Relaxed structures from a DFT study of interstitial O near the interface of Al2O3 on Ga-terminated GaAs(001)

They can include metastable forms and reference structures, such as a clean host or a free molecule. Learned potentials proposed many of the starting structures, and made any amorphous part.

A periodic cell (Al112As96Ga112H4O191), relaxed in HSE06:
515
Lattice="11.3358 11.3358 0 -11.3358 11.3358 0 -0.0466 0.1965 31.2178" pbc="T T T"
O 1.751 4.095 0.23
Ga -2.664 8.697 0.153
Ga 8.672 8.694 0.168
Ga -8.745 8.825 0.229
Ga 2.58 8.815 0.222
Ga -11.189 11.249 0.313
Ga 0.142 11.245 0.316
Ga -3.164 14.086 0.258
Ga 8.174 14.082 0.251
O 1.764 15.423 0.252
Ga -5.532 16.843 0.32
Ga 5.812 16.839 0.318
Ga -6.064 11.814 0.479
Ga 5.277 11.804 0.492
Ga 2.872 2.91 0.967
Ga 2.883 14.234 0.985
As -1.515 4.295 1.379
As -1.514 15.631 1.389
As 1.261 7.152 1.469
As -4.262 7.268 1.485
As 7.072 7.265 1.491
As 1.274 18.494 1.475
As -7.228 10.066 1.705
As -1.437 10.051 1.74
As 4.103 10.054 1.702
As 9.903 10.056 1.741
As -9.987 12.675 1.909
As 1.349 12.667 1.915
As -4.365 12.801 1.873
As 6.975 12.801 1.873
As 4.375 4.445 1.956
As 4.386 15.779 1.958
Ga -2.868 5.741 2.917
Ga -2.868 17.076 2.923
Ga -0.112 2.968 2.986
Ga 2.694 5.846 3.033
Ga -5.721 8.609 2.999
Ga 5.613 8.607 3.002
Ga -0.11 14.301 2.989
Ga 2.703 17.18 3.033
Ga -0.033 8.53 3.054
Ga -0.03 19.868 3.056
Ga -2.883 11.379 3.192
Ga 8.457 11.38 3.194
Ga 2.794 11.346 3.301
Ga -8.543 11.355 3.299
Ga -5.631 14.302 3.329
Ga 5.711 14.3 3.334
As 1.331 4.351 4.447
As -1.481 7.122 4.446
As 1.334 15.686 4.446
As -1.479 18.459 4.446
As -1.485 1.564 4.504
As -7.168 7.229 4.459
As 4.165 7.228 4.46
As -4.332 9.958 4.53
As 7.005 9.959 4.529
As -1.486 12.897 4.504
As -4.191 4.433 4.57
As 1.329 9.92 4.585
As -7.126 12.849 4.617
As 4.212 12.845 4.615
As -4.196 15.768 4.57
As 1.331 21.26 4.582
Ga 2.737 2.95 5.938
Ga -0.063 5.747 5.908
Ga -5.741 5.803 5.893
Ga 5.593 5.802 5.893
Ga -2.888 8.533 5.91
Ga 8.448 8.534 5.91
Ga -0.074 11.433 5.911
Ga 11.263 11.435 5.91
Ga 2.739 14.284 5.936
Ga -0.061 17.083 5.907
Ga -2.856 2.949 5.979
Ga -8.545 8.575 5.978
Ga 2.79 8.574 5.982
Ga -5.705 11.411 5.985
Ga 5.632 11.41 5.986
Ga -2.858 14.284 5.977
As 4.192 4.367 7.322
As -1.482 9.996 7.317
As 9.854 9.996 7.316
As 4.193 15.703 7.32
As 1.341 1.5 7.352
As -1.449 4.35 7.382
As -4.327 7.17 7.36
As 1.352 7.154 7.358
As 7.009 7.17 7.359
As -7.142 10.005 7.383
As 4.194 10.005 7.385
As 1.342 12.836 7.351
As -4.291 12.859 7.367
As 7.046 12.859 7.367
As -1.449 15.686 7.379
As 1.353 18.492 7.355
Ga -0.067 2.908 8.788
Ga -2.908 5.744 8.778
Ga 2.786 5.761 8.768
Ga -5.724 8.595 8.794
Ga -0.059 8.601 8.767
Ga 5.613 8.595 8.794
Ga -8.57 11.422 8.784
Ga -2.873 11.416 8.754
Ga 2.767 11.423 8.785
Ga 8.463 11.416 8.754
Ga -0.066 14.245 8.786
Ga -5.742 14.275 8.762
Ga 5.595 14.275 8.761
Ga -2.907 17.081 8.776
Ga 2.787 17.099 8.766
Ga -0.059 19.938 8.765
As 1.368 4.332 10.153
As -1.498 7.186 10.172
As 4.177 7.192 10.205
As -4.29 10.022 10.173
As 1.358 10.003 10.22
As 7.047 10.022 10.174
As -7.143 12.841 10.18
As -1.48 12.817 10.205
As 4.194 12.843 10.181
As 9.856 12.814 10.207
As -4.323 15.67 10.21
As 1.368 15.672 10.152
As 7.012 15.668 10.211
As -1.496 18.524 10.171
As 4.177 18.528 10.205
As 1.356 21.339 10.221
Ga -0.047 5.764 11.54
Ga -0.044 17.105 11.542
Ga 2.747 2.91 11.574
Ga -5.73 5.79 11.616
Ga 5.605 5.79 11.616
Ga -2.905 8.602 11.609
Ga 8.434 8.604 11.61
Ga -5.702 11.427 11.59
Ga -0.051 11.429 11.649
Ga 5.635 11.427 11.591
Ga -2.933 14.202 11.624
Ga 8.4 14.197 11.625
Ga 2.749 14.252 11.573
Ga 2.771 8.589 11.675
Ga 11.284 11.429 11.653
Ga 2.771 19.927 11.675
As -1.447 4.311 12.918
As 4.143 4.345 12.949
As -1.445 15.654 12.919
As 1.322 7.123 13.041
As -4.356 7.253 13.046
As 6.981 7.255 13.043
As -7.085 10.036 13.034
As -1.465 9.976 13.045
As 4.251 10.035 13.034
As 1.371 12.87 13.05
As 4.143 15.687 12.953
As 1.323 18.464 13.046
As 1.371 1.53 13.056
As 9.872 9.975 13.053
As -4.348 12.801 13.099
As 6.988 12.796 13.104
Ga -2.855 5.754 14.245
Ga -2.854 17.098 14.247
Ga -0.072 2.981 14.439
Ga 2.765 5.693 14.442
Ga -8.457 11.49 14.439
Ga 2.876 11.493 14.432
Ga -5.856 14.286 14.405
Ga -0.064 14.325 14.435
Ga 5.479 14.285 14.403
Ga 2.776 17.047 14.45
Ga -0.041 8.578 14.486
Ga -2.906 11.319 14.486
Ga 8.426 11.311 14.499
Ga -0.033 19.923 14.497
Ga -5.791 8.619 14.59
Ga 5.544 8.615 14.589
As -4.355 4.441 15.584
As -4.358 15.786 15.584
As -1.504 7.04 15.824
As -9.758 9.954 15.785
As 1.561 9.96 15.765
As -1.475 12.835 15.79
As 9.862 12.823 15.803
As -1.506 18.387 15.832
As 3.992 7.199 15.874
As 3.998 18.549 15.894
As 1.346 4.31 15.957
As -7.228 12.982 15.99
As 4.101 12.984 15.987
As 1.355 15.656 15.954
As 7.078 9.948 16.092
As -4.25 9.959 16.078
Ga -3.122 14.234 16.896
Ga 8.201 14.215 16.901
Ga -5.724 5.833 17.043
Ga 5.602 5.832 17.047
Ga -11.119 11.521 16.979
Ga 0.206 11.529 16.965
Ga -5.522 11.738 17.224
Ga 5.795 11.73 17.224
Ga 0.145 5.97 17.339
Ga -3.132 8.03 17.34
Ga 0.158 17.32 17.325
Ga -3.138 19.349 17.367
Ga 2.366 2.709 17.601
Ga 2.618 8.573 17.644
Ga 2.367 14.058 17.601
Ga 2.637 19.923 17.704
O -4.674 7.171 17.949
O 0.881 7.684 17.9
O -4.345 13.12 17.893
O 6.975 13.101 17.898
O 0.896 19.02 17.911
O 6.646 7.164 17.963
H -6.334 16.101 18.041
H 5.014 16.102 18.041
O -10.054 12.56 18.191
O 1.267 12.583 18.173
O -0.202 10.425 18.425
O -0.177 21.741 18.435
O -2.649 3.662 18.474
O -2.629 15.028 18.463
O 4.283 8.4 18.605
O -7.025 8.39 18.656
O -6.535 11.22 18.691
O 4.764 11.231 18.691
Al -0.238 8.719 18.813
Al -0.243 20.036 18.819
O -0.109 5.058 18.927
O -1.917 8.026 18.855
O -0.083 16.421 18.922
O -1.911 19.323 18.881
O 2.809 3.873 18.985
O 2.823 15.206 19.008
O -9.014 9.981 19.216
O 2.277 10.004 19.166
Al -5.515 7.618 19.541
Al 5.788 7.623 19.546
Al 1.093 11.31 19.541
Al -3.802 13.789 19.502
Al 7.532 13.753 19.508
Al -10.229 11.278 19.562
Al -1.328 3.849 19.694
Al 3.965 9.758 19.729
Al -1.316 15.231 19.691
Al -7.315 9.747 19.795
Al 1.352 4.735 20.134
Al -6.125 12.121 20.104
Al 5.199 12.099 20.119
O -4.964 15.131 20.065
O 6.37 15.102 20.084
Al -6.984 15.382 20.073
Al 4.389 15.358 20.081
Al 1.385 16.082 20.113
O 4.871 6.084 20.218
O 4.948 17.394 20.221
O 1.815 6.581 20.274
O -4.416 12.095 20.322
O 6.907 12.059 20.326
O 9.112 13.609 20.326
O -2.231 13.681 20.347
O 0.328 14.504 20.339
O 1.91 17.919 20.269
O 0.315 3.152 20.358
O -3.983 6.907 20.392
O 6.022 9.303 20.423
O -4.014 18.249 20.41
O -5.263 9.305 20.454
Al -2.457 7.706 20.574
O -0.043 8.607 20.592
Al -2.454 18.988 20.608
O 0.008 19.94 20.585
O 4.348 13.545 20.695
O -6.992 13.563 20.677
Al -4.118 5.197 20.8
O -0.453 11.303 20.774
O 10.885 11.254 20.794
Al -4.119 16.54 20.811
O -2.311 4.882 20.871
O -2.29 16.293 20.872
Al 3.403 6.715 21.008
O -9.493 12.213 21.006
O 1.843 12.227 20.991
Al 3.491 18.015 21.036
O 3.705 8.473 21.094
O 8.725 9.338 21.114
O -2.603 9.379 21.118
O 3.037 4.635 21.247
O -7.497 8.437 21.173
Al -4.003 10.513 21.21
Al 7.307 10.463 21.2
O -7.058 11.017 21.178
O 4.243 10.998 21.181
O 3.114 15.983 21.277
Al 0.52 7.061 21.416
Al 9.715 12.424 21.368
Al -1.61 12.483 21.36
Al 0.599 18.408 21.384
Al -0.938 9.82 21.595
O 0.331 16.625 21.63
Al -0.94 21.102 21.609
Al 0.871 2.189 21.678
O 0.288 5.272 21.673
Al 0.888 13.55 21.661
Al -7.953 12.519 21.807
Al 3.367 12.526 21.829
O -1.459 7.122 22.033
O -1.361 18.483 22.054
Al -6.291 9.265 22.237
Al 4.866 9.326 22.169
O 8.551 11.525 22.242
O -2.769 11.587 22.232
Al -1.368 5.242 22.398
Al -1.31 16.621 22.402
O -4.566 5.202 22.524
O -4.644 16.531 22.503
O -0.592 1.815 22.63
O -0.577 13.21 22.62
O 2.126 2.75 22.82
O -4.858 10.332 22.846
O 6.402 10.329 22.826
O 2.17 14.068 22.804
O 3.432 6.531 22.878
O 5.75 7.909 22.936
O 3.599 17.871 22.907
Al 2.913 4.511 23.01
O 0.992 7.69 23.021
O -5.277 7.872 23.038
Al 3.017 15.794 23.03
O 1.148 19.015 22.986
O -2.323 3.828 23.328
Al -5.914 6.181 23.328
Al 5.311 6.192 23.278
O -0.601 9.716 23.33
O 6.681 13.435 23.276
O -4.653 13.47 23.262
O -2.311 15.237 23.335
O -0.545 20.989 23.342
O -7.346 12.201 23.445
O 3.599 9.441 23.55
O 3.979 12.19 23.463
Al 7.221 15.118 23.508
Al -4.109 15.164 23.502
O -7.576 9.41 23.604
O -6.772 15.724 23.592
O 4.661 15.689 23.626
Al -0.718 7.616 23.833
Al 2.595 7.915 23.77
Al 7.675 11.601 23.782
Al -3.671 11.697 23.761
Al -0.488 18.937 23.843
Al 2.733 19.239 23.777
Al -1.513 2.426 24.014
O -0.737 5.821 24.028
Al 6.879 8.898 23.972
Al -1.497 13.822 24.003
O -0.577 17.134 24.018
O -3.425 18.76 24.044
Al -4.196 8.875 24.089
O -9.842 12.021 24.272
O 1.471 12.035 24.272
Al 5.347 12.934 24.277
Al -5.996 12.971 24.262
Al -8.233 10.906 24.447
O 8.208 10.03 24.538
Al 0.358 10.682 24.485
Al 3.04 10.911 24.464
Al 0.406 21.987 24.49
Al 1.525 2.566 24.606
O 1.981 4.45 24.558
O -3.098 10.206 24.586
Al 1.541 13.909 24.609
O 2.067 15.756 24.555
O -2.563 7.826 24.673
O -2.57 12.749 24.836
O 8.77 12.655 24.847
O -2.226 18.98 24.78
O -0.194 3.064 24.965
O 5.252 6.287 25.038
O -9.522 9.719 25.038
O -0.172 14.422 24.969
O -6.018 6.281 25.08
O 1.728 9.726 25.069
O -4.55 15.554 25.148
O 6.432 11.796 25.208
O -4.91 11.855 25.206
O 6.835 15.549 25.159
Al -0.456 4.792 25.387
Al -6.365 15.804 25.362
Al 5.031 15.782 25.413
Al -0.448 16.138 25.418
O 2.298 7.194 25.46
Al -1.862 9.391 25.511
O -6.671 13.996 25.494
O 4.711 13.969 25.529
O 2.377 18.517 25.455
Al -1.827 20.705 25.507
O -0.336 8.17 25.579
O -5.217 8.959 25.624
O 5.989 8.976 25.586
O -0.209 19.543 25.581
O -0.749 10.789 25.835
O -0.737 22.116 25.82
O -7.329 11.405 25.928
O 3.978 11.402 25.933
Al 2.238 5.469 26.008
Al 2.27 16.79 26.004
Al 1.317 8.469 26.241
Al 1.421 19.813 26.235
O -1.928 5.128 26.333
Al -5.463 7.332 26.339
Al 5.848 7.332 26.282
O 2.029 2.301 26.365
Al -5.675 10.533 26.364
Al 5.616 10.528 26.379
Al -3.538 12.499 26.412
Al 7.791 12.473 26.426
O 2.036 13.636 26.374
O -1.929 16.467 26.359
Al -2.354 7.099 26.499
O 3.752 4.873 26.631
Al -7.628 13.072 26.587
Al 3.712 13.069 26.605
O 3.775 16.2 26.644
Al -2.347 18.376 26.615
Al -3.711 4.57 26.712
O 0.624 5.229 26.736
Al -3.755 15.903 26.694
O 0.656 16.563 26.738
O -3.977 6.504 26.812
O -3.999 17.841 26.789
O -3.403 14.13 27.034
O 7.942 14.107 27.027
O -2.462 8.904 27.101
O -2.429 20.193 27.093
O -6.701 7.239 27.587
O 4.634 7.237 27.567
Al -0.797 11.094 27.562
Al 10.553 11.09 27.553
O -4.643 11.504 27.604
O 6.684 11.485 27.61
Al 0.872 2.301 27.766
O 2.087 9.001 27.766
O -6.487 9.848 27.846
O -2.256 12.035 27.804
O 9.077 12.002 27.803
Al 0.874 13.634 27.774
O -5.273 15.865 27.802
O 6.065 15.862 27.789
O 2.125 20.354 27.772
O 4.821 9.845 27.861
O -0.653 3.153 27.99
O -1.376 6.916 27.992
O -10.624 11.891 28.013
O 0.703 11.892 28.024
O -0.65 14.498 27.998
Al -0.916 5.174 28.079
Al -0.915 16.476 28.132
O -1.36 18.227 28.065
Al 4.524 5.546 28.245
O -6.977 13.023 28.201
O 4.351 13.004 28.222
Al 4.527 16.876 28.255
Al -2.313 2.655 28.422
Al -7.553 8.544 28.406
Al 3.752 8.526 28.385
Al -2.318 13.991 28.427
O -0.325 9.7 28.504
O -0.309 21.039 28.507
O -2.702 4.509 28.73
Al -1.673 8.545 28.759
Al -6.489 11.33 28.756
Al 4.828 11.31 28.788
O -2.692 15.841 28.771
Al -1.647 19.887 28.792
Al 1.429 10.347 28.915
Al -9.89 10.36 28.913
O 1.874 2.842 29.106
O 3.051 5.384 29.101
O 1.871 14.171 29.12
O 3.061 16.707 29.118
Al 7.702 11.449 29.21
Al -3.634 11.462 29.212
Al -4.373 4.86 29.278
O -8.296 11.302 29.279
O 3.022 11.291 29.302
Al -4.375 16.191 29.291
Al 3.14 13.049 29.538
Al -8.186 13.062 29.519
O 0.112 5.345 29.57
O 0.126 16.665 29.601
O -5.633 6.033 29.724
O 5.7 6.035 29.728
O -2.906 9.849 29.712
O 8.439 9.834 29.71
Al 1.73 4.583 29.775
Al 1.743 15.907 29.798
O -3.039 13.187 29.878
O 8.3 13.182 29.871
O -7.784 8.482 30.081
O 3.527 8.472 30.064
O 6.022 11.446 30.085
O -5.318 11.463 30.073
H -0.554 0.952 30.394
H -0.552 12.295 30.404
O -1.549 7.724 30.461
O -1.524 19.071 30.492
O 1.178 10.133 30.697
O 1.197 21.482 30.695
O -4.426 15.563 30.925
O 6.92 15.564 30.912
O -7.39 13.311 31.045
Ga -0.469 6.257 31.123
O 3.949 13.3 31.056
Ga -0.455 17.592 31.148
